Relaxed structures from a DFT study of these cases:
- a 2-atom Bi cluster on bare MgO(100)
- a single Bi adatom on bare MgO(100)
- a 3-atom Bi cluster on bare MgO(100)
- a 4-atom Bi cluster on bare MgO(100)
- a 5-atom Bi cluster on bare MgO(100)
- a 6-atom Bi cluster on bare MgO(100)

They can include metastable forms and reference structures, such as a clean host or a free molecule. Learned potentials proposed many of the starting structures, and made any amorphous part.

A slab (Bi3Mg48O48, net moment 1 μB), relaxed in PBEsol with the first 32 atoms held:
99
Lattice="11.8655 0 0 0 11.8655 0 0 0 22.7" pbc="T T F"
O 1.465 1.476 2
O 4.431 1.476 2
O 7.398 1.476 2
O 10.364 1.476 2
Mg 2.948 2.96 2.04
Mg 5.915 2.96 2.04
Mg 8.881 2.96 2.04
Mg 11.847 2.96 2.04
O 1.465 4.443 2
O 4.431 4.443 2
O 7.398 4.443 2
O 10.364 4.443 2
Mg 2.948 5.926 2.04
Mg 5.915 5.926 2.04
Mg 8.881 5.926 2.04
Mg 11.847 5.926 2.04
O 1.465 7.409 2
O 4.431 7.409 2
O 7.398 7.409 2
O 10.364 7.409 2
Mg 2.948 8.892 2.04
Mg 5.915 8.892 2.04
Mg 8.881 8.892 2.04
Mg 11.847 8.892 2.04
O 1.465 10.376 2
O 4.431 10.376 2
O 7.398 10.376 2
O 10.364 10.376 2
Mg 2.948 11.859 2.04
Mg 5.915 11.859 2.04
Mg 8.881 11.859 2.04
Mg 11.847 11.859 2.04
Mg 1.462 1.477 4.135
Mg 4.426 1.478 4.141
Mg 7.404 1.482 4.13
Mg 10.368 1.476 4.136
O 2.949 2.96 4.13
O 5.917 2.958 4.131
O 8.881 2.96 4.131
O 11.845 2.962 4.129
Mg 1.464 4.443 4.134
Mg 4.43 4.443 4.132
Mg 7.399 4.443 4.134
Mg 10.365 4.443 4.132
O 2.949 5.925 4.13
O 5.917 5.928 4.131
O 8.881 5.926 4.131
O 11.845 5.923 4.129
Mg 1.463 7.409 4.136
Mg 4.426 7.408 4.142
Mg 7.402 7.404 4.132
Mg 10.367 7.409 4.135
O 5.905 8.905 4.149
O 8.877 8.892 4.134
O 11.845 8.889 4.129
Mg 1.465 10.374 4.144
Mg 4.422 10.375 4.108
Mg 7.402 10.375 4.138
Mg 10.369 10.376 4.136
O 5.905 11.847 4.148
O 8.877 11.859 4.134
O 11.845 11.862 4.131
O 2.963 8.901 4.155
O 2.963 11.85 4.154
Mg 5.954 0.038 6.221
O 1.454 1.497 6.249
Mg 2.947 2.966 6.228
Mg 5.915 2.968 6.227
Mg 8.885 2.963 6.226
Mg 11.845 2.963 6.226
Mg 2.946 5.92 6.229
Mg 5.914 5.918 6.227
Mg 8.885 5.924 6.227
Mg 11.845 5.923 6.226
O 1.451 7.389 6.247
Mg 5.949 8.849 6.229
Mg 8.892 8.891 6.229
Mg 11.846 8.893 6.242
O 1.46 10.373 6.223
Mg 8.893 11.86 6.229
Mg 11.847 11.857 6.246
Mg 2.9 0.031 6.282
O 4.438 1.478 6.26
O 7.407 1.485 6.265
O 10.363 1.478 6.269
O 1.465 4.442 6.267
O 4.432 4.442 6.266
O 7.398 4.443 6.268
O 10.363 4.443 6.267
O 4.439 7.406 6.255
O 7.406 7.402 6.266
O 10.362 7.408 6.268
Mg 2.904 8.852 6.296
O 7.392 10.376 6.272
O 10.36 10.375 6.267
O 4.444 10.378 6.437
Bi 4.572 10.479 8.867
Bi 2.009 11.639 9.604
Bi 2.417 8.723 9.681

A slab (Bi3Mg48O48, net moment 1 μB), relaxed in rev-vdW-DF2 with the first 32 atoms held:
99
Lattice="11.8655 0 0 0 11.8655 0 0 0 22.7" pbc="T T F"
O 1.465 1.476 2
O 4.431 1.476 2
O 7.398 1.476 2
O 10.364 1.476 2
Mg 2.948 2.96 2.04
Mg 5.915 2.96 2.04
Mg 8.881 2.96 2.04
Mg 11.847 2.96 2.04
O 1.465 4.443 2
O 4.431 4.443 2
O 7.398 4.443 2
O 10.364 4.443 2
Mg 2.948 5.926 2.04
Mg 5.915 5.926 2.04
Mg 8.881 5.926 2.04
Mg 11.847 5.926 2.04
O 1.465 7.409 2
O 4.431 7.409 2
O 7.398 7.409 2
O 10.364 7.409 2
Mg 2.948 8.892 2.04
Mg 5.915 8.892 2.04
Mg 8.881 8.892 2.04
Mg 11.847 8.892 2.04
O 1.465 10.376 2
O 4.431 10.376 2
O 7.398 10.376 2
O 10.364 10.376 2
Mg 2.948 11.859 2.04
Mg 5.915 11.859 2.04
Mg 8.881 11.859 2.04
Mg 11.847 11.859 2.04
Mg 7.404 1.482 4.147
O 2.949 2.96 4.148
O 5.916 2.958 4.149
O 8.881 2.96 4.149
O 11.845 2.962 4.147
Mg 4.43 4.443 4.148
Mg 10.365 4.443 4.148
O 2.948 5.925 4.147
O 5.917 5.927 4.148
O 8.881 5.926 4.149
O 11.845 5.923 4.146
Mg 7.402 7.404 4.148
O 11.844 8.89 4.145
Mg 4.423 10.375 4.125
O 11.845 11.861 4.147
Mg 1.462 1.477 4.152
Mg 4.426 1.478 4.157
Mg 10.367 1.476 4.152
Mg 1.464 4.443 4.15
Mg 7.399 4.443 4.151
Mg 1.463 7.409 4.152
Mg 4.426 7.408 4.158
Mg 10.367 7.409 4.151
O 2.962 8.901 4.17
O 5.906 8.904 4.165
O 8.877 8.892 4.151
Mg 1.465 10.374 4.161
Mg 7.402 10.375 4.153
Mg 10.368 10.376 4.151
O 5.906 11.848 4.164
O 2.962 11.851 4.169
O 8.877 11.859 4.151
Mg 2.905 0.027 6.312
Mg 5.95 0.035 6.254
O 1.456 1.493 6.279
O 4.436 1.477 6.289
O 7.406 1.483 6.295
O 10.363 1.477 6.298
Mg 2.947 2.966 6.265
Mg 5.914 2.967 6.265
Mg 8.885 2.962 6.264
Mg 11.846 2.962 6.263
O 1.465 4.443 6.298
O 4.432 4.442 6.296
O 7.398 4.443 6.298
O 10.363 4.443 6.297
Mg 2.946 5.922 6.266
Mg 5.913 5.919 6.265
Mg 8.884 5.924 6.265
Mg 11.846 5.924 6.263
O 1.452 7.393 6.276
O 4.438 7.407 6.283
O 7.405 7.403 6.296
O 10.362 7.409 6.298
Mg 2.907 8.856 6.327
Mg 5.946 8.851 6.26
Mg 8.89 8.891 6.266
Mg 11.846 8.893 6.274
O 1.462 10.373 6.256
O 7.392 10.376 6.3
O 10.36 10.375 6.296
Mg 8.892 11.86 6.266
Mg 11.847 11.857 6.279
O 4.443 10.378 6.464
Bi 4.593 10.466 8.96
Bi 1.998 11.605 9.71
Bi 2.441 8.662 9.771

A slab (Bi3Mg48O48, net moment 1 μB), relaxed in PBEsol with the first 32 atoms held:
99
Lattice="11.8655 0 0 0 11.8655 0 0 0 22.7" pbc="T T F"
O 1.465 1.476 2
O 4.431 1.476 2
O 7.398 1.476 2
O 10.364 1.476 2
Mg 2.948 2.96 2.04
Mg 5.915 2.96 2.04
Mg 8.881 2.96 2.04
Mg 11.847 2.96 2.04
O 1.465 4.443 2
O 4.431 4.443 2
O 7.398 4.443 2
O 10.364 4.443 2
Mg 2.948 5.926 2.04
Mg 5.915 5.926 2.04
Mg 8.881 5.926 2.04
Mg 11.847 5.926 2.04
O 1.465 7.409 2
O 4.431 7.409 2
O 7.398 7.409 2
O 10.364 7.409 2
Mg 2.948 8.892 2.04
Mg 5.915 8.892 2.04
Mg 8.881 8.892 2.04
Mg 11.847 8.892 2.04
O 1.465 10.376 2
O 4.431 10.376 2
O 7.398 10.376 2
O 10.364 10.376 2
Mg 2.948 11.859 2.04
Mg 5.915 11.859 2.04
Mg 8.881 11.859 2.04
Mg 11.847 11.859 2.04
Mg 1.461 1.476 4.136
Mg 4.425 1.482 4.132
Mg 7.403 1.478 4.141
Mg 10.368 1.477 4.136
O 2.948 2.961 4.132
O 5.914 2.957 4.133
O 8.88 2.96 4.132
O 11.85 2.962 4.13
Mg 1.464 4.443 4.132
Mg 4.429 4.443 4.134
Mg 7.399 4.443 4.134
Mg 10.365 4.443 4.136
O 2.948 5.925 4.132
O 5.912 5.927 4.131
O 8.88 5.925 4.131
O 11.85 5.924 4.129
Mg 1.462 7.409 4.136
Mg 4.426 7.404 4.132
Mg 7.402 7.407 4.141
Mg 10.367 7.409 4.136
O 2.952 8.892 4.135
O 5.923 8.905 4.149
O 11.85 8.89 4.128
Mg 1.46 10.376 4.137
Mg 4.427 10.375 4.136
Mg 7.406 10.376 4.115
Mg 10.366 10.375 4.144
O 5.923 11.848 4.146
O 2.953 11.859 4.136
O 11.85 11.862 4.131
O 8.866 8.901 4.158
O 8.867 11.851 4.154
Mg 5.875 0.037 6.221
Mg 2.943 2.963 6.228
Mg 5.913 2.968 6.229
Mg 8.883 2.968 6.231
Mg 11.85 2.964 6.227
Mg 2.944 5.924 6.228
Mg 5.914 5.918 6.228
Mg 8.882 5.921 6.233
Mg 11.85 5.923 6.227
Mg 5.879 8.849 6.228
Mg 2.939 8.89 6.231
Mg 11.85 8.893 6.246
O 10.369 10.373 6.227
Mg 2.938 11.861 6.23
Mg 11.848 11.858 6.249
Mg 8.927 0.031 6.286
O 1.467 1.479 6.27
O 4.421 1.485 6.266
O 7.392 1.475 6.264
O 10.376 1.497 6.255
O 1.465 4.443 6.269
O 4.43 4.443 6.27
O 7.398 4.442 6.268
O 10.364 4.443 6.268
O 1.467 7.408 6.271
O 4.422 7.401 6.267
O 7.388 7.406 6.255
O 10.38 7.39 6.25
Mg 8.92 8.853 6.292
O 1.471 10.374 6.27
O 4.44 10.375 6.274
O 7.385 10.378 6.427
Bi 7.233 10.498 8.866
Bi 9.857 11.51 9.595
Bi 9.276 8.631 9.701

A slab (Bi3Mg48O48, net moment 1 μB), relaxed in rev-vdW-DF2 with the first 32 atoms held:
99
Lattice="11.8655 0 0 0 11.8655 0 0 0 22.7" pbc="T T F"
O 1.465 1.476 2
O 4.431 1.476 2
O 7.398 1.476 2
O 10.364 1.476 2
Mg 2.948 2.96 2.04
Mg 5.915 2.96 2.04
Mg 8.881 2.96 2.04
Mg 11.847 2.96 2.04
O 1.465 4.443 2
O 4.431 4.443 2
O 7.398 4.443 2
O 10.364 4.443 2
Mg 2.948 5.926 2.04
Mg 5.915 5.926 2.04
Mg 8.881 5.926 2.04
Mg 11.847 5.926 2.04
O 1.465 7.409 2
O 4.431 7.409 2
O 7.398 7.409 2
O 10.364 7.409 2
Mg 2.948 8.892 2.04
Mg 5.915 8.892 2.04
Mg 8.881 8.892 2.04
Mg 11.847 8.892 2.04
O 1.465 10.376 2
O 4.431 10.376 2
O 7.398 10.376 2
O 10.364 10.376 2
Mg 2.948 11.859 2.04
Mg 5.915 11.859 2.04
Mg 8.881 11.859 2.04
Mg 11.847 11.859 2.04
Mg 1.465 1.476 4.15
Mg 4.431 1.477 4.15
Mg 10.363 1.476 4.149
O 5.914 2.96 4.15
O 11.848 2.96 4.149
Mg 1.466 4.444 4.149
Mg 4.43 7.408 4.149
O 5.914 8.892 4.149
Mg 1.465 10.375 4.15
Mg 4.431 10.376 4.15
Mg 7.399 10.376 4.149
Mg 7.398 1.476 4.151
O 2.948 2.96 4.151
O 8.882 2.96 4.151
Mg 4.431 4.443 4.151
Mg 7.397 4.443 4.15
Mg 10.364 4.443 4.15
O 2.948 5.926 4.15
O 5.915 5.926 4.151
O 8.881 5.926 4.152
O 11.847 5.926 4.151
Mg 1.465 7.409 4.151
Mg 7.398 7.409 4.15
Mg 10.365 7.409 4.15
O 2.949 8.892 4.151
O 8.88 8.892 4.151
O 11.848 8.892 4.15
Mg 10.363 10.376 4.151
O 2.948 11.859 4.152
O 5.914 11.858 4.151
O 8.881 11.859 4.156
O 11.848 11.859 4.152
O 1.464 1.477 6.3
O 4.429 1.478 6.298
O 7.395 1.479 6.29
O 10.37 1.483 6.296
Mg 2.949 2.96 6.263
Mg 5.914 2.961 6.263
Mg 8.876 2.965 6.263
Mg 11.853 2.965 6.257
O 1.466 4.444 6.298
O 4.431 4.443 6.299
O 7.397 4.444 6.298
O 10.364 4.442 6.301
Mg 2.948 5.926 6.263
Mg 5.914 5.925 6.263
Mg 8.881 5.926 6.265
Mg 11.847 5.926 6.264
O 1.465 7.409 6.299
O 4.431 7.408 6.298
O 7.397 7.41 6.3
O 10.365 7.407 6.298
Mg 2.948 8.892 6.263
Mg 5.91 8.887 6.257
Mg 8.886 8.886 6.264
Mg 11.848 8.892 6.265
O 1.467 10.374 6.298
O 4.433 10.375 6.301
O 7.391 10.369 6.297
O 10.366 10.373 6.292
Mg 2.948 11.859 6.265
Mg 5.909 11.864 6.262
Mg 8.88 11.859 6.284
Mg 11.854 11.854 6.263
Bi 10.054 0.959 9.488
Bi 7.835 10.77 9.496
Bi 9.21 11.517 11.928

A slab (Bi4Mg48O48), relaxed in r2SCAN+rVV10 with the first 32 atoms held:
100
Lattice="11.8655 0 0 0 11.8655 0 0 0 22.7" pbc="T T F"
O 1.465 1.476 2
O 4.431 1.476 2
O 7.398 1.476 2
O 10.364 1.476 2
Mg 2.948 2.96 2.04
Mg 5.915 2.96 2.04
Mg 8.881 2.96 2.04
Mg 11.847 2.96 2.04
O 1.465 4.443 2
O 4.431 4.443 2
O 7.398 4.443 2
O 10.364 4.443 2
Mg 2.948 5.926 2.04
Mg 5.915 5.926 2.04
Mg 8.881 5.926 2.04
Mg 11.847 5.926 2.04
O 1.465 7.409 2
O 4.431 7.409 2
O 7.398 7.409 2
O 10.364 7.409 2
Mg 2.948 8.892 2.04
Mg 5.915 8.892 2.04
Mg 8.881 8.892 2.04
Mg 11.847 8.892 2.04
O 1.465 10.376 2
O 4.431 10.376 2
O 7.398 10.376 2
O 10.364 10.376 2
Mg 2.948 11.859 2.04
Mg 5.915 11.859 2.04
Mg 8.881 11.859 2.04
Mg 11.847 11.859 2.04
O 2.935 0.003 4.128
O 11.86 0.003 4.128
Mg 1.465 1.483 4.106
Mg 4.436 1.479 4.128
Mg 7.398 1.48 4.123
Mg 10.359 1.479 4.128
O 5.913 2.959 4.118
O 8.882 2.96 4.118
Mg 1.465 4.436 4.129
Mg 4.437 4.441 4.126
Mg 7.398 4.439 4.124
Mg 10.359 4.441 4.126
O 2.938 5.918 4.127
O 5.916 5.931 4.113
O 8.879 5.931 4.113
O 11.858 5.919 4.127
Mg 1.465 7.411 4.115
Mg 4.438 7.411 4.115
Mg 7.398 7.409 4.116
Mg 10.357 7.412 4.115
O 2.952 8.893 4.112
O 5.916 8.893 4.115
O 8.879 8.893 4.115
O 11.843 8.893 4.112
Mg 1.465 10.373 4.118
Mg 4.439 10.372 4.114
Mg 7.398 10.376 4.116
Mg 10.356 10.373 4.115
O 5.916 11.853 4.113
O 8.88 11.853 4.113
O 0.005 2.957 4.164
O 2.925 2.957 4.164
O 4.443 1.449 6.199
O 10.352 1.45 6.199
O 7.398 1.474 6.238
Mg 5.921 2.959 6.234
Mg 8.875 2.959 6.234
O 7.398 4.444 6.238
O 4.443 4.47 6.197
O 10.352 4.47 6.197
Mg 5.923 5.926 6.2
Mg 8.872 5.927 6.2
Mg 2.986 5.968 6.197
Mg 11.809 5.968 6.197
O 1.465 7.414 6.214
O 4.437 7.421 6.232
O 7.398 7.411 6.235
O 10.358 7.421 6.232
Mg 2.949 8.891 6.196
Mg 5.92 8.893 6.2
Mg 8.876 8.893 6.2
Mg 11.847 8.892 6.196
O 1.465 10.37 6.215
O 4.438 10.365 6.232
O 7.398 10.374 6.235
O 10.358 10.365 6.232
Mg 2.99 11.816 6.198
Mg 11.806 11.816 6.198
Mg 5.925 11.859 6.199
Mg 8.871 11.859 6.199
Mg 3.034 2.962 6.308
Mg 11.762 2.962 6.308
O 1.465 1.459 6.418
O 1.465 4.458 6.382
Bi 1.466 1.068 8.89
Bi 1.464 4.851 8.899
Bi 3.624 2.966 9.536
Bi 11.171 2.964 9.536

A slab (Bi4Mg48O48), relaxed in r2SCAN+rVV10 with the first 32 atoms held:
100
Lattice="11.8655 0 0 0 11.8655 0 0 0 22.7" pbc="T T F"
O 1.465 1.476 2
O 4.431 1.476 2
O 7.398 1.476 2
O 10.364 1.476 2
Mg 2.948 2.96 2.04
Mg 5.915 2.96 2.04
Mg 8.881 2.96 2.04
Mg 11.847 2.96 2.04
O 1.465 4.443 2
O 4.431 4.443 2
O 7.398 4.443 2
O 10.364 4.443 2
Mg 2.948 5.926 2.04
Mg 5.915 5.926 2.04
Mg 8.881 5.926 2.04
Mg 11.847 5.926 2.04
O 1.465 7.409 2
O 4.431 7.409 2
O 7.398 7.409 2
O 10.364 7.409 2
Mg 2.948 8.892 2.04
Mg 5.915 8.892 2.04
Mg 8.881 8.892 2.04
Mg 11.847 8.892 2.04
O 1.465 10.376 2
O 4.431 10.376 2
O 7.398 10.376 2
O 10.364 10.376 2
Mg 2.948 11.859 2.04
Mg 5.915 11.859 2.04
Mg 8.881 11.859 2.04
Mg 11.847 11.859 2.04
Mg 1.464 1.476 4.116
Mg 4.431 1.475 4.119
Mg 7.398 1.475 4.119
Mg 10.365 1.476 4.116
O 2.95 2.961 4.116
O 5.915 2.959 4.12
O 8.88 2.96 4.116
O 11.847 2.96 4.121
Mg 1.464 4.443 4.119
Mg 4.432 4.444 4.117
Mg 7.397 4.444 4.117
Mg 10.365 4.443 4.119
O 2.948 5.926 4.119
O 5.914 5.926 4.118
O 8.881 5.926 4.119
O 11.847 5.926 4.12
Mg 1.466 7.409 4.118
Mg 4.431 7.41 4.118
Mg 7.398 7.41 4.119
Mg 10.363 7.409 4.119
O 2.949 8.891 4.118
O 5.915 8.892 4.118
O 8.88 8.891 4.118
O 11.847 8.891 4.116
Mg 1.465 10.376 4.118
Mg 4.431 10.375 4.119
Mg 7.398 10.375 4.119
Mg 10.364 10.376 4.118
O 2.949 11.859 4.12
O 5.915 11.859 4.12
O 8.88 11.859 4.119
O 11.847 11.86 4.121
O 1.471 1.479 6.227
O 4.431 1.477 6.242
O 7.398 1.477 6.242
O 10.358 1.479 6.226
Mg 2.954 2.966 6.186
Mg 5.914 2.96 6.199
Mg 8.876 2.965 6.186
Mg 11.848 2.966 6.212
O 1.468 4.444 6.237
O 4.433 4.444 6.237
O 7.396 4.444 6.237
O 10.361 4.444 6.237
Mg 2.949 5.927 6.198
Mg 5.914 5.927 6.197
Mg 8.88 5.927 6.198
Mg 11.848 5.926 6.2
O 1.465 7.408 6.239
O 4.431 7.409 6.237
O 7.397 7.409 6.237
O 10.364 7.409 6.239
Mg 2.949 8.891 6.198
Mg 5.915 8.892 6.198
Mg 8.88 8.891 6.198
Mg 11.847 8.889 6.192
O 1.466 10.37 6.23
O 4.432 10.375 6.238
O 7.397 10.374 6.238
O 10.363 10.37 6.23
Mg 2.95 11.853 6.202
Mg 5.914 11.857 6.2
Mg 8.879 11.853 6.202
Mg 11.847 11.855 6.209
Bi 1.463 1.701 9.423
Bi 10.348 1.715 9.422
Bi 11.825 11.003 9.643
Bi 11.834 1.06 11.947

A slab (Bi4Mg48O48), relaxed in r2SCAN+rVV10 with the first 32 atoms held:
100
Lattice="11.8655 0 0 0 11.8655 0 0 0 22.7" pbc="T T F"
O 1.465 1.476 2
O 4.431 1.476 2
O 7.398 1.476 2
O 10.364 1.476 2
Mg 2.948 2.96 2.04
Mg 5.915 2.96 2.04
Mg 8.881 2.96 2.04
Mg 11.847 2.96 2.04
O 1.465 4.443 2
O 4.431 4.443 2
O 7.398 4.443 2
O 10.364 4.443 2
Mg 2.948 5.926 2.04
Mg 5.915 5.926 2.04
Mg 8.881 5.926 2.04
Mg 11.847 5.926 2.04
O 1.465 7.409 2
O 4.431 7.409 2
O 7.398 7.409 2
O 10.364 7.409 2
Mg 2.948 8.892 2.04
Mg 5.915 8.892 2.04
Mg 8.881 8.892 2.04
Mg 11.847 8.892 2.04
O 1.465 10.376 2
O 4.431 10.376 2
O 7.398 10.376 2
O 10.364 10.376 2
Mg 2.948 11.859 2.04
Mg 5.915 11.859 2.04
Mg 8.881 11.859 2.04
Mg 11.847 11.859 2.04
Mg 1.467 1.472 4.126
Mg 4.429 1.471 4.126
Mg 7.401 1.469 4.114
Mg 10.361 1.469 4.114
O 5.906 2.971 4.127
O 8.881 2.956 4.112
O 11.855 2.971 4.127
Mg 1.472 4.443 4.119
Mg 4.425 4.443 4.118
Mg 7.4 4.443 4.116
Mg 10.362 4.443 4.116
O 5.906 5.915 4.127
O 8.881 5.93 4.112
O 11.855 5.915 4.127
Mg 1.467 7.414 4.126
Mg 4.429 7.414 4.126
Mg 7.401 7.417 4.115
Mg 10.361 7.417 4.115
O 2.948 8.891 4.118
O 5.92 8.894 4.112
O 8.881 8.894 4.115
O 11.842 8.894 4.112
Mg 1.468 10.376 4.122
Mg 4.428 10.376 4.122
Mg 7.398 10.376 4.116
Mg 10.364 10.376 4.116
O 2.948 11.86 4.118
O 5.92 11.857 4.112
O 8.881 11.857 4.116
O 11.842 11.857 4.113
O 2.948 2.983 4.164
O 2.948 5.903 4.165
O 1.438 1.464 6.198
O 4.458 1.464 6.197
O 7.409 1.471 6.232
O 10.353 1.47 6.232
Mg 5.956 2.92 6.196
Mg 11.805 2.921 6.196
Mg 8.881 2.959 6.196
O 7.403 4.443 6.214
O 10.358 4.443 6.214
Mg 8.881 5.926 6.196
Mg 5.956 5.965 6.197
Mg 11.805 5.965 6.196
O 1.438 7.421 6.198
O 4.458 7.422 6.197
O 7.409 7.415 6.232
O 10.353 7.415 6.232
Mg 2.948 8.899 6.23
Mg 5.915 8.902 6.199
Mg 8.881 8.897 6.2
Mg 11.847 8.902 6.199
O 1.463 10.376 6.236
O 4.433 10.376 6.236
O 7.399 10.376 6.235
O 10.363 10.376 6.235
Mg 5.915 11.849 6.199
Mg 11.847 11.849 6.199
Mg 2.948 11.852 6.23
Mg 8.881 11.854 6.2
Mg 2.948 2.876 6.307
Mg 2.948 6.01 6.307
O 1.448 4.443 6.396
O 4.449 4.443 6.396
Bi 1.059 4.443 8.899
Bi 4.837 4.442 8.899
Bi 2.947 2.283 9.536
Bi 2.949 6.601 9.536

A slab (Bi4Mg48O48), relaxed in r2SCAN+rVV10 with the first 32 atoms held:
100
Lattice="11.8655 0 0 0 11.8655 0 0 0 22.7" pbc="T T F"
O 1.465 1.476 2
O 4.431 1.476 2
O 7.398 1.476 2
O 10.364 1.476 2
Mg 2.948 2.96 2.04
Mg 5.915 2.96 2.04
Mg 8.881 2.96 2.04
Mg 11.847 2.96 2.04
O 1.465 4.443 2
O 4.431 4.443 2
O 7.398 4.443 2
O 10.364 4.443 2
Mg 2.948 5.926 2.04
Mg 5.915 5.926 2.04
Mg 8.881 5.926 2.04
Mg 11.847 5.926 2.04
O 1.465 7.409 2
O 4.431 7.409 2
O 7.398 7.409 2
O 10.364 7.409 2
Mg 2.948 8.892 2.04
Mg 5.915 8.892 2.04
Mg 8.881 8.892 2.04
Mg 11.847 8.892 2.04
O 1.465 10.376 2
O 4.431 10.376 2
O 7.398 10.376 2
O 10.364 10.376 2
Mg 2.948 11.859 2.04
Mg 5.915 11.859 2.04
Mg 8.881 11.859 2.04
Mg 11.847 11.859 2.04
Mg 1.466 1.477 4.122
Mg 4.432 1.477 4.121
Mg 7.397 1.477 4.122
Mg 10.363 1.477 4.122
O 2.948 2.96 4.122
O 5.915 2.96 4.121
O 8.881 2.96 4.122
O 11.847 2.96 4.122
Mg 1.466 4.442 4.122
Mg 4.432 4.442 4.121
Mg 7.397 4.442 4.122
Mg 10.363 4.442 4.122
O 2.948 5.926 4.122
O 5.915 5.926 4.122
O 8.881 5.926 4.122
O 11.847 5.926 4.122
Mg 1.465 7.409 4.116
Mg 4.432 7.408 4.122
Mg 7.397 7.408 4.122
Mg 10.364 7.409 4.116
O 2.948 8.892 4.122
O 5.915 8.892 4.122
O 8.881 8.892 4.122
O 11.847 8.892 4.124
Mg 1.465 10.376 4.115
Mg 4.432 10.376 4.122
Mg 7.397 10.376 4.122
Mg 10.364 10.376 4.116
O 2.948 11.859 4.122
O 5.915 11.859 4.122
O 8.881 11.859 4.122
O 11.847 11.859 4.122
Mg 2.956 0.001 6.209
Mg 8.873 0.001 6.209
Mg 11.847 0.006 6.207
O 1.466 1.477 6.242
O 4.433 1.478 6.241
O 7.397 1.478 6.241
O 10.363 1.477 6.242
Mg 2.949 2.96 6.207
Mg 5.915 2.96 6.205
Mg 8.88 2.96 6.207
Mg 11.847 2.96 6.207
O 1.466 4.442 6.243
O 4.433 4.442 6.241
O 7.397 4.442 6.241
O 10.363 4.442 6.243
Mg 2.955 5.919 6.209
Mg 5.915 5.925 6.207
Mg 8.874 5.919 6.209
Mg 11.847 5.914 6.208
O 1.466 7.407 6.228
O 4.432 7.408 6.242
O 7.397 7.409 6.243
O 10.362 7.407 6.229
Mg 2.961 8.892 6.208
Mg 5.915 8.892 6.207
Mg 8.869 8.892 6.208
Mg 11.847 8.891 6.217
O 1.466 10.377 6.229
O 4.432 10.376 6.242
O 7.397 10.376 6.243
O 10.362 10.377 6.229
Mg 5.915 11.86 6.207
Bi 1.469 7.431 9.393
Bi 10.38 7.431 9.401
Bi 1.471 10.387 9.377
Bi 10.38 10.386 9.389

A slab (Bi4Mg48O48), relaxed in r2SCAN+rVV10 with the first 32 atoms held:
100
Lattice="11.8655 0 0 0 11.8655 0 0 0 22.7" pbc="T T F"
O 1.465 1.476 2
O 4.431 1.476 2
O 7.398 1.476 2
O 10.364 1.476 2
Mg 2.948 2.96 2.04
Mg 5.915 2.96 2.04
Mg 8.881 2.96 2.04
Mg 11.847 2.96 2.04
O 1.465 4.443 2
O 4.431 4.443 2
O 7.398 4.443 2
O 10.364 4.443 2
Mg 2.948 5.926 2.04
Mg 5.915 5.926 2.04
Mg 8.881 5.926 2.04
Mg 11.847 5.926 2.04
O 1.465 7.409 2
O 4.431 7.409 2
O 7.398 7.409 2
O 10.364 7.409 2
Mg 2.948 8.892 2.04
Mg 5.915 8.892 2.04
Mg 8.881 8.892 2.04
Mg 11.847 8.892 2.04
O 1.465 10.376 2
O 4.431 10.376 2
O 7.398 10.376 2
O 10.364 10.376 2
Mg 2.948 11.859 2.04
Mg 5.915 11.859 2.04
Mg 8.881 11.859 2.04
Mg 11.847 11.859 2.04
Mg 1.464 1.477 4.12
Mg 4.434 1.476 4.121
Mg 7.397 1.477 4.12
Mg 10.364 1.477 4.12
O 2.947 2.958 4.121
O 5.914 2.961 4.123
O 8.882 2.962 4.123
O 11.848 2.959 4.122
Mg 1.464 4.443 4.12
Mg 4.431 4.443 4.119
Mg 7.398 4.441 4.12
Mg 10.364 4.442 4.122
O 2.947 5.927 4.12
O 5.916 5.927 4.12
O 8.88 5.926 4.122
O 11.847 5.926 4.121
Mg 1.465 7.409 4.121
Mg 4.431 7.41 4.12
Mg 7.397 7.409 4.121
Mg 10.365 7.41 4.12
O 2.948 8.893 4.121
O 5.915 8.892 4.122
O 8.881 8.892 4.121
O 11.847 8.892 4.12
Mg 1.464 10.375 4.12
Mg 4.433 10.376 4.122
Mg 7.396 10.376 4.12
Mg 10.365 10.374 4.119
O 2.948 11.859 4.122
O 5.913 11.858 4.123
O 8.883 11.856 4.117
O 11.848 11.859 4.121
O 1.466 1.476 6.245
O 4.426 1.476 6.247
O 7.401 1.473 6.216
O 10.367 1.473 6.241
Mg 2.944 2.965 6.2
Mg 5.911 2.963 6.217
Mg 8.886 2.955 6.218
Mg 11.847 2.96 6.205
O 1.463 4.443 6.241
O 4.428 4.447 6.229
O 7.399 4.449 6.246
O 10.364 4.444 6.242
Mg 2.947 5.927 6.202
Mg 5.908 5.93 6.2
Mg 8.886 5.931 6.197
Mg 11.848 5.926 6.203
O 1.465 7.41 6.241
O 4.431 7.411 6.241
O 7.398 7.408 6.245
O 10.364 7.41 6.241
Mg 2.948 8.892 6.203
Mg 5.914 8.893 6.205
Mg 8.881 8.892 6.203
Mg 11.848 8.892 6.202
O 1.464 10.375 6.241
O 4.43 10.376 6.243
O 7.4 10.373 6.241
O 10.365 10.374 6.241
Mg 2.943 11.854 6.197
Mg 5.918 11.856 6.218
Mg 8.884 11.855 6.188
Mg 11.848 11.859 6.202
Bi 7.926 1.065 9.521
Bi 5.059 1.852 9.526
Bi 7.188 3.946 9.466
Bi 6.751 2.328 11.959
